Computed values

- an NbOI2-type monolayer of NbOI2, at +1% biaxial strain, relaxed from a polar start: PBEsol (remark: not checked against measurements) lattice parameter along the M–O–M chain direction 3.898 Å, lattice constant along the direction of the halogen bridges 7.541 Å, thickness d (outermost atomic plane to outermost atomic plane) 4.53 Å, metal–metal dimerization (long minus short M–M distance across the halogen bridges) 1.257 Å, in-plane component of the 2D polarization 112 pC/m, effective charge per metal atom averaged over the polar displacement 9.9 e
- monolayer of NbOI2-type TaOClBr (Cl and Br on alternate bridges, with the metals paired across Cl), polar initial guess, then relaxed: r²SCAN+rVV10 (remark: not checked against measurements; it has no polar well; another form is lower than the polar one) lattice parameter along the M–O–M chain direction 3.836 Å, lattice constant along the direction of the halogen bridges 6.812 Å, thickness d (outermost atomic plane to outermost atomic plane) 3.93 Å, metal–metal dimerization (long minus short M–M distance across the halogen bridges) 1.026 Å